Q: What does PET-OMAD-S (machine-learned potential) give for Al4BP5 (I-4m2)?
A: The V/N is 18.5 A^3/atom.

Task: estimate the PBEsol+D3(BJ) result for AgNCO (Cm).
Answer: V/N 12.8 A^3/atom

Q: What does DFT-HSE06 give for Mg2CdZnS4 (P3m1)?
A: The V/N is 22.6 A^3/atom.

Q: What does DFT-r2SCAN give for Ru2PdNiSiGe3 (P1) (ordered, space group P1, 50% unlike pairs)?
A: The V/N is 14.4 A^3/atom.

Task: estimate the PET-OMAD-S (machine-learned potential) result for Cs4CdZnGe2 (C2/m) (+3% biaxial strain in the (001) plane).
Answer: V/N 39.3 A^3/atom

Task: estimate the DFT-r2SCAN result for V5CuFe4 (P4/mmm) (remark: doubtful: it relaxed to a cell whose proportions differ from the given one's by over 8%).
Answer: V/N 12.9 A^3/atom

Q: What does DFT-PBEsol give for ScLiO2 (P63/mmc)?
A: The V/N is 12.3 A^3/atom.

Task: estimate the PET-OMat-S (machine-learned potential) result for MgAuP (P6_3/mmc).
Answer: V/N 18.7 A^3/atom